| Compound | Symmetry | Case | Method | Remark | Result |
|---|---|---|---|---|---|
| Ca₂Pd₃ | P4/mbm | - | r2SCAN+rVV10+SOC | doubtful: the k-mesh, or the interpolation on it, may be too coarse | density of states within about 0.2 eV of the Fermi level 0.322 states/eV per atom |
| Mn₄GaAl₅(100) surface | C2/m | 5.9-Å-thick slab | r2SCAN+rVV10 | - | density of states within about 0.2 eV of the Fermi level 0.455 states/eV per atom; spin polarisation near the Fermi level -8.92 %; largest spin moment on one atom 4.073 μB |
| ZrAuIn | - | thin film exposing the (10-10) face, approximately 12 Å thick, indexed in the unit cell of the ordered structure | PBEsol | - | density of states within about 0.2 eV of the Fermi level 0.824 states/eV per atom |
| Mg₅LaY₂ | I4/mmm | - | r2SCAN | - | density of states within about 0.2 eV of the Fermi level 0.704 states/eV per atom |
| NbMnAs | P-62m | (10-10) surface, 5.6 Å film | PBEsol | not the ground state | density of states within about 0.2 eV of the Fermi level 0.829 states/eV per atom; spin polarisation near the Fermi level -5.99 %; largest spin moment on one atom 3.075 μB |
| RuTlOCl4 | C2/m | - | r2SCAN+rVV10 | - | density of states within about 0.2 eV of the Fermi level 0.353 states/eV per atom |
| Au₄Cu₄Ge(001) surface | I4/mmm | 7.5-Å-thick slab | rev-vdW-DF2 | doubtful | density of states within about 0.2 eV of the Fermi level 0.341 states/eV per atom |
| SrPtIn | P-62m | - | r2SCAN+SOC | - | density of states within about 0.2 eV of the Fermi level 0.519 states/eV per atom |
| Nb₄VSn₂ | R-3m | - | LDA | - | density of states within about 0.2 eV of the Fermi level 0.767 states/eV per atom; spin polarisation near the Fermi level 31.79 %; largest spin moment on one atom 0.988 μB |
| Ti₂ZnGe₃ | - | thin film exposing the (110) face, thickness ≈ 8 Å, indices referred to the ordered cell, Mn substituted for the outermost Ti | r2SCAN | - | density of states within about 0.2 eV of the Fermi level 0.493 states/eV per atom; spin polarisation near the Fermi level -13.49 %; largest spin moment on one atom 4.039 μB |
| Pt2Ga2Al | P-3m1 | (10-10) surface, 11.0 Å film | rev-vdW-DF2 | - | density of states within about 0.2 eV of the Fermi level 0.336 states/eV per atom |
| CoNiAs | P-62m | (10-10) surface, 5.2 Å film | r2SCAN | - | density of states within about 0.2 eV of the Fermi level 0.932 states/eV per atom |
| Pd8AuIn2 | C2/m | (110) surface, 7.7 Å film | PBEsol | - | density of states within about 0.2 eV of the Fermi level 0.668 states/eV per atom |
| La₄YAu₅(101) surface | P4/mmm | 14.4-Å-thick slab | BEEF-vdW | - | density of states within about 0.2 eV of the Fermi level 0.919 states/eV per atom |
| RhNiZn₂ | Fm-3m | - | HSE06 | - | density of states within about 0.2 eV of the Fermi level 0.234 states/eV per atom; mean Fermi velocity 8.188 10⁵ m/s |
| YScAgZn(110) surface | F-43m | 7.3-Å-thick slab | PBEsol | - | density of states within about 0.2 eV of the Fermi level 1.137 states/eV per atom |